DFT results

NaLiNb2O6 (R3) was studied in PET-OMat-S (machine-learned potential), where its atomic volume equals 13 A^3/atom. Within GFN1-xTB (tight binding), ordered In₀.₇₅Ga₀.₂₅N (P6₃mc) (+1% equibiaxial strain in (10-10)) is found to have an atomic volume of 16 A^3/atom.